HfO₂ (amorphous, 6.7 surface F per nm²), MoO2Cl2 adsorbed, 10 Pa gas pressure, 1.19 nm² cell
functional: transition-state theory on r2SCAN+rVV10
remark: not checked against measurements; includes a rearrangement of the surface; one patch of a glass that a learned potential made; the slab has a lower form
log10 of the equilibrium fractional coverage by the intact molecule, ignoring reactions (250 °C): -0.5